rutile titanium(IV) oxide (P42/mnm, No. 136), vanadium-for-titanium substitution, charge 0, spin 1/2, about C2v symmetry, nucleus: O with 1 V at 1.73 Å and 2 Ti at 2.11 to 2.12 Å, 1.73 Å from the atom with the most spin
functional: HSE06
remark: its structure isn't quite that of the measured centre
net p spin on the atom (in its PAW sphere): -0.054 electrons

a regular Si-N bond near the interface of Si3N4 on Si(001), 1.8 Å into the amorphous Si3N4 from interface 1, total charge 0, reaction: among the atoms of Si-N + H2, a step that breaks H-H and forms Si-H, Si-H and N-H
functional: HISS
remark: one path at one site in one model; a more direct path may be much lower; not checked against measurements
energy of the transition state relative to the neutral site alone and H2 in the gas: 1.98 eV

reaction Hf(N(CH3)2)2(NH2)(Cp)* → Hf(N(CH3)2)2Cp(NH)* + H* on Hf/N-terminated HfN(100)
functional: RPBE//rev-vdW-DF2
remark: this method puts whole depositions too far uphill
reaction energy (each species adsorbed separately): -0.71 eV

diamond cubic Si (Fd-3m), Au on Si's site next to interstitial Cr, charge -1, spin 2, about Cs symmetry, nucleus: Si with 4 Si at 2.32 to 2.42 Å and 1 Cr at 2.51 Å, 2.51 Å from the atom with the most spin
functional: PBEsol on HSE06 geometries
remark: not a gapped ground state in this method; sensitive to the k-mesh
net spin on the atom (in its Voronoi cell): 0.106 electrons

(Mg, Mo) co-doped monoclinic HfO2 (P21/c) with 6.25% Mg and 6.25% Mo on the cation sites, stress-free, one quasi-random Hf28Mg2Mo2O64 cell
functional: HSE06
remark: not checked against measurements
shortest edge of the pseudocubic cell: 5.108 Å
middle edge of the pseudocubic cell: 5.149 Å
longest edge of the pseudocubic cell: 5.295 Å

BePd3 (Cmcm, No. 63), (001) top surface, current in that plane and perpendicular to [100], single crystal with fully diffuse surfaces
functional: r2SCAN + a Boltzmann size-effect model
remark: not checked against measurements; its bulk resistivity comes from a calculation that missed its lab check
square-wire resistivity at 295 K (5 nm wide): 33.9 μΩ cm
square-wire resistivity at 295 K (10 nm wide): 19.4 μΩ cm
square-wire resistivity at 295 K (20 nm wide): 12.2 μΩ cm

non-crystalline In–Ga–Zn oxide with [In]:[Ga]:[Zn] = 1:1:2, Zn atom (bonded to 4 O; 3.43 Å from the defect) at an O vacancy (charge 0; the missing O was bonded to 2 In and 2 Zn; nearest metals Zn at 1.6 Å, In at 1.9 Å, In at 2.4 Å, Zn at 2.6 Å and Ga at 3.3 Å)
functional: r²SCAN
remark: such values missed their lab check; a learned potential made the glass
quadrupole coupling C_Q of ⁶⁷Zn: -23.9 MHz
field-gradient asymmetry η: 0.35

vapor-phase conversion of RuCl4 and SiH2I2 into RuCl3I and SiH2ClI by exchange of ligands
functional: transition-state theory with Eckart tunneling on ωB97M-V//ωB97X-D3(BJ)
remark: not checked against measurements; a ground state's spin is unsure; part of the path wasn't followed, so the barrier may be higher
log10 of the reaction probability per collision (100 °C, high-pressure limit): -15.4
log10 of the reaction probability per collision (200 °C, high-pressure limit): -13.3
log10 of the reaction probability per collision (300 °C, high-pressure limit): -11.9
log10 of the reaction probability per collision (400 °C, high-pressure limit): -10.9

gas-phase pre-insertion complex of Al(CH3)2Cl and SiHCl leading to Al(SiHCl2)(CH3)2, singlet
functional: PW6B95-D3(BJ)//ωB97X-D3(BJ)
remark: not checked against measurements
enthalpy at 298 K relative to the separated reactants: -111.6 kJ/mol

ZrO2 in the tetragonal P42/nmc structure with Y replacing 12.5% of the cations, charge-balanced by vacancies on 3.12% of the O sites, clamped to the polar phase's (001) plane at 0% biaxial strain, in its own lowest orientation, one quasi-random Zr28Y4O62 cell
functional: r2SCAN+rVV10
remark: this method missed its lab check; the tetragonal cell is distorted, and is tetragonal only on average; linear only in small fields
mean static permittivity (at fixed strain): 38.5
static permittivity normal to the film (at fixed strain, with its fourfold axis in the film's plane): 44.8
lowest principal static permittivity (at fixed strain): 25.8
middle principal static permittivity (at fixed strain): 40.5
highest principal static permittivity (at fixed strain): 49.1

hexagonal InN (P63mc) in which Se substitutes for 1.39% of the N (dopant concentration 4.5×10²⁰ cm⁻³), periodic array of neutral dopants, at the undoped r2SCAN lattice, no spin-orbit coupling
functional: TASK on r2SCAN geometries
remark: the same calculation in HSE06 missed its lab check
Fermi level above the valence band edge: 1.758 eV
rise of the absorption edge: 1.279 eV
optical effective mass of the electrons: 0.308 m_e
unscreened plasma energy: 1.41 eV

H_i in a-Sn-Zn-O (Sn:Zn = 1:1), 18 sampled sites that can trap electrons, Fermi level at the conduction band minimum
functional: r²SCAN
remark: a learned potential made the glass; not checked against measurements
share of sites whose stable charge is +1: 100 %

clean (-111)-oriented monoclinic HfO2 surface, C atom (in CF; bonded to F, and to O and Hf of the surface) of reacted CF2 (split into CF (on Hf and O) and F (on Hf)), coverage 0.76 per nm²
functional: HSE06 ΔSCF on r2SCAN+rVV10 geometries
remark: not checked against measurements; other products may be lower; less sure, as electrons probably drifted into a level that the hole pulls down
core-level C 1s binding-energy shift (relative to C bonded to 2 F in gaseous CF2): -4.51 eV

aqueous Zr–N bond cleavage by H2O in Zr(OH)3-NHZr(OH)3 (oxidized Zr nitride surface cluster), 3 further explicit waters, in pure water, hydrolysis
functional: ωB97M-V/SMD//B3LYP-D4
remark: this method missed its lab check; the change with temperature is unreliable; rough, as its top isn't a saddle; the metal has fewer neighbors than in many solids, so may react far more easily than its film; the metal may hold too few waters; ωB97M-V's barriers on metals are below measured ones; forms with a further bridge, which can be much lower, were left out
Gibbs energy barrier at 80 °C (largest rise from the reactants or any minimum reached first): 55.4 kJ/mol
log10 of the Eyring rate per bond in s⁻¹ (80 °C, in pure water): 4.7
Gibbs energy barrier at 160 °C (largest rise from the reactants or any minimum reached first): 57.4 kJ/mol
log10 of the Eyring rate per bond in s⁻¹ (160 °C, in pure water): 6.0

N monomer on Ta(100)
functional: r2SCAN+rVV10
distance to the nearest Ta atom (at the easiest hop's saddle): 1.97 Å
height above the clean surface's outermost atom (at the easiest hop's saddle): 0.43 Å
Bader charge (at the easiest hop's saddle): -1.57 e
magnitude of its Hirshfeld spin moment (at the easiest hop's saddle): 0.00 μB

hexagonal La2O3 (P-3m1), Ge on La's site next to N on O's site, charge +1, spin 1/2, on the O site with 4 La at a mean 2.39 Å, about C1 symmetry, nucleus: La with 6 O at 2.33 to 2.64 Å and 1 N at 3.26 Å, 3.26 Å from the atom with the most spin
functional: HSE06
remark: this charge is never the stable one; the isotropic part lacks core polarization
isotropic ¹³⁹La hyperfine coupling a: -5.60 MHz
axial ¹³⁹La hyperfine coupling b (A∥ = a + 2b): 0.88 MHz